Simulation summary

Within TASK, Pb₆SeTe₅ (space group C2/m) (remark: doubtful) is found to have a direction-averaged hole mass m_h (harmonic mean) of 0.133 m₀.
GdFe2Si2 (space group I4/mmm) (on the lattice of LaFe2Si2) was studied in r²SCAN, where its net magnetic moment μ equals 2.40 μB per atom.
ordered K₁.₅Na₀.₅Mo₀.₅W₀.₅O₄ (space group P3m1) (+0.5% uniaxial strain along [11-20]) was studied in SCAN0, where its theoretical E_g equals 7.35 eV.
Within r²SCAN, LaCo2B2 (space group I4/mmm) (-1% biaxial strain in the (001) plane) is found to have a cell length a of 3.544 Å, a c lattice constant of 10.37 Å, a ρ of 7.095 g/cc, a ⟨d_NN⟩ of 2.182 Å, a shortest center-to-vertex distance in the La coordination polyhedron of 3.055 Å and a distance from La to its farthest first-shell neighbor of 3.544 Å. Measurements on unstrained LaCo2B2 (ThCr2Si2 type, I4/mmm) find a = 3.61, c = 10.2 Å (polycrystal, powder X-ray diffraction).
VTi₃C₄ (space group I4/mmm) was studied in HSE (remark: without LO-TO splitting), where its highest phonon wavenumber at q = 0 (without LO–TO splitting) equals 711 1/cm.
Ge₄S₅O₃ (space group P1) was studied in LDA, where its ΔE_mix vs. P41212 GeO₂ and P41212 GeS₂ equals 61.46 meV/atom.
MgHfRuAu (space group F-43m) (on the lattice of MgHfRuRh) was studied in HSE, where its theoretical E_g equals 0.00 eV.
SmBi₂O₄Cl (space group P4/mmm) was studied in HSEsol, where its net magnetic moment μ equals 0.62 μB per atom.